PBEsol gives rhombohedral Li2Si13C13 (R3m) an E_form of -0.2 eV per atom.
r2SCAN+rVV10 predicts that trigonal Mg2SnAs2 (P-3m1) has a crystal density of 4.48 g cm⁻³ and an E_coh of 3.10 eV per atom.
HSE06 gives tetragonal Cd4N2Se (I-4) a calculated band gap of 0.7 eV.
PBEsol gives tetragonal BaLa2ZnS5 (I4/mcm) a shear modulus G of 35 GPa and a Young's modulus of 88 GPa.
r2SCAN+rVV10 gives monoclinic Cd4Sb3As (P2_1) a signed distance to the hull of all other phases (positive above) of 7 meV atom⁻¹.
Boltzmann equation in PET-MAD, on a structure that the potential relaxed and DFT didn't predicts that KMgAlP2 (I-4m2) (temperature: 300) has an average κL at room temperature (MLIP, BTE) of 4.26 W m⁻¹ K⁻¹, a highest principal lattice thermal conductivity at room temperature from the Peierls–Boltzmann equation with a machine-learned force field of 5.65 W m⁻¹ K⁻¹, a smallest eigenvalue of κ_lat (ML potential, phonon BTE, T = 300 K) of 1.48 W m⁻¹ K⁻¹, a highest-to-lowest directional ratio of lattice thermal conductivity κl at room temperature obtained by solving the BTE with a machine learning potential (MLP) of 3.82, a MLIP-BTE average κ_lat at room temperature with no isotope scattering of 4.31 W m⁻¹ K⁻¹ and an average fractional linewidth Γ/ω at room temperature from the phonon BTE with an ML potential of 1.57 %.
r2SCAN+rVV10 gives trigonal Mo2AsTe4 (P-3m1) an atomic volume of 26 Å³ per atom.
rev-vdW-DF2 gives tetragonal Ca4BiO4 (I4/mmm) a net spin moment of 0.0 μ_B/atom.